{"compound": "cubic TiN(100)/post-perovskite CaPtO₃(011) interface", "method": "r²SCAN+rVV10 with HSE06 band edges", "remark": "this method failed a lab check: a barrier's change between two metals on one substrate", "Schottky barrier to the conduction band [eV]": 1.31, "Schottky barrier to the valence band [eV]": 1.80}
{"compound": "film of B₀.₇Ge₀.₃O₁.₆₅ on 4H-SiC", "method": "r²SCAN with hybrid band edges", "remark": "a learned potential made the glass; this method failed a lab check: barrier for electrons", "conduction-band edge of B₀.₇Ge₀.₃O₁.₆₅ above that of 4H-SiC [eV]": 2.47}
{"compound": "film of Pt₂Ge on BAs(001)", "method": "r²SCAN with HSE06 band edges", "remark": "this method failed a lab check: a barrier's change between two contacts on one III–V crystal; this method failed a lab check: a barrier's change between two nitrides or other such compounds on Si or Ge", "Schottky barrier to the conduction band [eV]": 1.32, "Schottky barrier to the valence band [eV]": 0.439}
{"compound": "film of Sc on In₂AsP(001)", "method": "r²SCAN with HSE06 band edges", "remark": "this method failed a lab check: a barrier's change between two contacts on one III–V crystal; this method failed a lab check: a barrier's change between two nitrides or other such compounds on Si or Ge", "Schottky barrier to the conduction band [eV]": -0.269, "Schottky barrier to the valence band [eV]": 1.02}
{"compound": "Ti(101̄1) contact to 1L MoTe₂", "method": "r²SCAN+rVV10 with HSE06 band edges", "remark": "this method failed a lab check: a barrier's change between two contacts, against spectra", "Schottky barrier to the conduction band [eV]": 0.647, "Schottky barrier to the valence band [eV]": 0.729}
{"compound": "cubic YH₂(111)/cubic Gd₂O₃(110) interface, lattice match 2", "method": "r²SCAN+rVV10 with HSE06 band edges", "remark": "this method failed a lab check: a barrier's change between two metals on one substrate; 4f levels left out", "Schottky barrier to the conduction band [eV]": 1.16, "Schottky barrier to the valence band [eV]": 4.23}
{"compound": "Fm-3m Al(100) on P-3m1 BaMg2P2(10-11), fit 3", "method": "r²SCAN+rVV10 with HSE06 band edges", "remark": "this method failed a lab check: a barrier's change between two metals on one substrate", "Schottky barrier to the conduction band [eV]": 0.436, "Schottky barrier to the valence band [eV]": 1.32}
{"compound": "I4/m Nb4N5(001) on P63mc AlN(10-10)", "method": "r²SCAN+rVV10 with HSE06 band edges", "remark": "this method failed a lab check: a barrier's change between two metals on one substrate", "Schottky barrier to the conduction band [eV]": 2.58, "Schottky barrier to the valence band [eV]": 3.06}
{"compound": "tetragonal W₂B(001)/perovskite CaSnO₃(010) interface", "method": "r²SCAN+rVV10 with HSE06 band edges", "remark": "this method failed a lab check: a barrier's change between two metals on one substrate", "Schottky barrier to the conduction band [eV]": 0.193, "Schottky barrier to the valence band [eV]": 4.01}
{"compound": "hexagonal WC(101̄0)/tetragonal InGaSb₂(001) [zincblende (100)] interface", "method": "r²SCAN+rVV10 with HSE06 band edges", "remark": "this method failed a lab check: a barrier's change between two metals on one substrate", "Schottky barrier to the conduction band [eV]": 0.199, "Schottky barrier to the valence band [eV]": -0.0862}
{"compound": "Ag(001) on ZrO2(101) (tetragonal zirconia structure)", "method": "r²SCAN+rVV10 with HSE06 band edges", "Schottky barrier to the conduction band [eV]": 1.32}
{"compound": "cubic NiAl(110)/trigonal GaAsO₄(011̄2) interface", "method": "r²SCAN+rVV10 with HSE06 band edges", "remark": "this method failed a lab check: a barrier's change between two metals on one substrate", "Schottky barrier to the conduction band [eV]": 0.799, "Schottky barrier to the valence band [eV]": 4.51}